Calculated properties

We ran ωB97M-V//r2SCAN+rVV10 on the reaction C2F3O2* + H2O → CF3COOH + OH* at a full inhibitor layer of CF3COOH (bound by CF3COOH + OH* → C2O2F3* + H2O; 4.2 per nm²) on amorphous HfO2 with 6.7 OH per nm² (1.19 nm² cell) (remark: r2SCAN+rVV10 missed its lab check on layers' densities and losses; a higher saddle may lie on the way; one patch of a glass that a learned potential made) and found that its activation barrier from the adsorbed state is 1.69 eV and its TS energy relative to separated reactants is 0.41 eV.
We ran transition-state theory on r2SCAN+rVV10 on the reaction Ru(tmm)(CO)3 → Ru(tmm)(CO)2* + CO* (Ru(tmm)(CO)3 = tricarbonyl(trimethylenemethane)ruthenium) at a full inhibitor layer of FC6H4NH2 (bound by FC6H4NH2 → C6H5NF* + ½ H2; 2.5 per nm²), less one molecule per cell, on bare Ru(0001) surface (1.57 nm² periodic slab, gas held at 10 Pa) (remark: not checked against measurements; from a constrained structure, not a true saddle; the top may be a constrained point on the way into the layer; with estimated vibrations) and found that its activation energy of the reaction from the adsorbed state, from the local Arrhenius slope at 250 °C is 0.33 eV, its log10 of the frequency factor for reaction of the adsorbed molecule in s⁻¹ at 250 °C is 13.5, its lg(k/s⁻¹) for the reaction starting from the adsorbed state, 250 °C is 10.3, its log10(k$_{rev}$/s⁻¹) at 250 °C is -17.9 and its log10 γ (γ = reaction probability per collision) at 250 °C is -2.2.
We ran r2SCAN+rVV10 on the reaction MoO2Cl2 → MoOCl2* + O* on W(110), with half a layer of O in threefold hollows (2×1) (1.13 nm² cell) (remark: this method missed its lab check on barriers; a bond of the adsorbed molecule is much longer than in the gas; a higher saddle may lie on the way; a structure isn't fully relaxed; the path was followed in a higher electronic state) and found that its activation barrier from the adsorbed state is 0.26 eV.
When the reaction Mo(PhEt)(PhEt·H)* + H2 → MoH(PhEt)(PhEt·H)* + H* (with that H on an atom that held the fragment, and then MoC16H22 leaves to the gas) on amorphous SiO$_2$ surface with an OH density of 4.1 nm⁻² and chemisorbed O-Mo(PhEt)(PhEt·H)* formed when Mo(PhEt)2 reacts at O-H* with H transferred to one ethylbenzene ligand (1.45 nm² periodic slab, gas held at 10 Pa) is calculated with transition-state theory on HSE06-D3(BJ)//r2SCAN+rVV10 (remark: not checked against measurements; a lower path may exist; an approximate top, which may be no true saddle; one patch of a glass that a learned potential made; the precursor's own reaction is doubtful; the saddle covers only part of the step; the slab has a lower form), the activation energy of the reaction from the adsorbed state, from the local Arrhenius slope at 250 °C is 0.96 eV, the lg(k/s⁻¹) for the reaction starting from the adsorbed state, 250 °C is 1.9, the log10(k$_{rev}$/s⁻¹) at 250 °C is 3.3 and the log10 γ (γ = reaction probability per collision) at 250 °C is -10.9.
When tricarbonyl(trimethylenemethane)ruthenium adsorbed on a full inhibitor layer of isopropanol (bound by iPrOH → C3H7O* + ½ H2; 3.4 per nm²) on bare Cu(111) surface (1.48 nm² periodic slab, gas held at 10 Pa) is calculated with transition-state theory on r2SCAN+rVV10 (remark: not checked against measurements; with estimated vibrations), the log10 θ$_{mol}$,eq (fractional, non-reactive) at 250 °C is -9.7.
When the reaction [C6H6N]* + ZrCl4 → Cl* + [C6H6N]ZrCl3 at a full inhibitor layer of aniline (bound by aniline → C6H6N* + ½ H2; 4.5 per nm²) on clean TiN(100) (1.78 nm² supercell) is calculated with r2SCAN+rVV10 (remark: not checked against measurements), the E(separated products) − E(separated reactants) is 0.75 eV.